DFT results

Calculations on Cd5Zn2S6Se [R3m] (-2% uniaxial strain along [0001]) with PET-OMAD-S (machine-learned potential) yield a strain energy per atom of 2.209 meV/atom and an axial stress under uniaxial loading (tensile positive) of -1.487 GPa. Calculations on L12 Cu3Pd [Pm-3m] (uniaxial [001] strain of +2%, laterally clamped) with EAM (force field) yield a strain energy per atom of 2.115 meV/atom and an axial stress under uniaxial loading (tensile positive) of 2.638 GPa. With DFT (PBEsol), we obtain for Al2Rh3Fe [P4/mmm] (biaxial ε_∥ = -1.6%, (001) plane) a strain energy per atom of 6.230 meV/atom and a half-trace of the in-plane stress tensor (compression negative) of -4.672 GPa. With PET-MAD-S 1.6 (machine-learned potential), we obtain for WNi5Al4 [P4/mmm] (+1.5% biaxial strain in the (001) plane) a strain energy per atom of 2.800 meV/atom and a half-trace of the in-plane stress tensor (compression negative) of 2.537 GPa. Calculations on lanthanum zirconate pyrochlore (biaxial ε_∥ = +1.2%, (111) plane) with r2SCAN meta-GGA yield a strain energy per atom of 4.042 meV/atom and a half-trace of the in-plane stress tensor (compression negative) of 3.681 GPa. With Stillinger-Weber (force field), we obtain for HgZnCd4Se5Te [Cm] (under uniaxial strain of -1.5% in the [001] direction) a strain energy per atom of 1.333 meV/atom and an axial stress under uniaxial loading (tensile positive) of -1.024 GPa. With SevenNet-0 (machine-learned potential), we obtain for Pb5Mg2Se2Te5 [R3m] (+1% biaxial strain in the (0001) plane) a strain energy per atom of 1.031 meV/atom and a half-trace of the in-plane stress tensor (compression negative) of 0.525 GPa. With vdW-DF2, we obtain for ZnHg3S2Te2 [P3m1] (biaxial ε_∥ = +2.4%, (0001) plane) a strain energy per atom of 7.791 meV/atom and a half-trace of the in-plane stress tensor (compression negative) of 1.541 GPa. With MACE-MPA-0 (machine-learned potential), we obtain for Al6Ga2Mn [P-62m] (under uniaxial strain of -2% in the [0001] direction) a strain energy per atom of 0.916 meV/atom and an axial stress under uniaxial loading (tensile positive) of -0.970 GPa. Calculations on Ru8Ta [I4/mmm] (under uniaxial strain of -0.5% in the [001] direction) with GFN1-xTB (tight binding) yield a strain energy per atom of 0.154 meV/atom and an axial stress under uniaxial loading (tensile positive) of -1.408 GPa. Calculations on NiV [P4/mmm] (under uniaxial strain of +0.5% in the [001] direction) with MEAM (force field) yield a strain energy per atom of 0.318 meV/atom and an axial stress under uniaxial loading (tensile positive) of 1.638 GPa. With DFT (PBEsol), we obtain for HgCd3S2Se2 [R3m] (biaxial ε_∥ = -0.8%, (11-20) plane) a strain energy per atom of 1.022 meV/atom and a half-trace of the in-plane stress tensor (compression negative) of -0.654 GPa. With DFT (PBEsol), we obtain for delafossite CuScO2 [R-3m] (+4.5% (11-20) biaxial strain, out-of-plane dimension fixed) a strain energy per atom of 57.15 meV/atom and a half-trace of the in-plane stress tensor (compression negative) of 14.86 GPa. With SevenNet-0 (machine-learned potential), we obtain for La3Y3P2As4 [C2] (+3% uniaxial strain along [010], other dimensions held) a strain energy per atom of 8.145 meV/atom and an axial stress under uniaxial loading (tensile positive) of 3.218 GPa. Calculations on Li2TaBiO6 [R3] (+4.5% shear strain between [0001] and [11-20]) with SevenNet-0 (machine-learned potential) yield a strain energy per atom of 5.045 meV/atom and a tangential stress of 3.098 GPa. Calculations on VAu2 [Cmcm] (-1.5% uniaxial strain along [100]) with PET-OMat-S (machine-learned potential) (remark: doubtful) yield a strain energy per atom of 1.826 meV/atom and an axial stress under uniaxial loading (tensile positive) of -2.445 GPa. Calculations on AgLaSbF [P4/nmm] (under uniaxial strain of -1% in the [001] direction) with r2SCAN meta-GGA yield a strain energy per atom of 0.352 meV/atom and an axial stress under uniaxial loading (tensile positive) of -0.456 GPa. Calculations on famatinite-type In3GaAs4 [I-42m] (+1.5% uniaxial strain along [001]) with DFT (PBEsol) yield a strain energy per atom of 0.994 meV/atom and an axial stress under uniaxial loading (tensile positive) of 0.821 GPa. Calculations on chalcopyrite magnesium silicon phosphide (under uniaxial strain of +0.5% in the [100] direction) with PET-OMAD-S (machine-learned potential) yield a strain energy per atom of 0.130 meV/atom and an axial stress under uniaxial loading (tensile positive) of 0.369 GPa. Calculations on CaSb [P63/mmc] (biaxial ε_∥ = +1.5%, (0001) plane) with HSE06 hybrid DFT (remark: doubtful) yield a strain energy per atom of 3.950 meV/atom. Calculations on Pd3Si4 [C2/m] (biaxial ε_∥ = +2%, (100) plane) with r2SCAN meta-GGA yield a strain energy per atom of 9.200 meV/atom and a half-trace of the in-plane stress tensor (compression negative) of 4.565 GPa. With PET-OMAD-S (machine-learned potential), we obtain for MoWY2Ge2C [Cm] (under uniaxial strain of +3% in the [001] direction) a strain energy per atom of 4.211 meV/atom and an axial stress under uniaxial loading (tensile positive) of 2.450 GPa. With DFT (PBEsol), we obtain for CdZnTe2 [R3m] (-1% biaxial strain in the (0001) plane) a strain energy per atom of 1.763 meV/atom and a half-trace of the in-plane stress tensor (compression negative) of -0.855 GPa. Calculations on VZr8 [I4/mmm] (biaxial ε_∥ = -3%, (001) plane) with r2SCAN meta-GGA (remark: doubtful) yield a strain energy per atom of 7.097 meV/atom.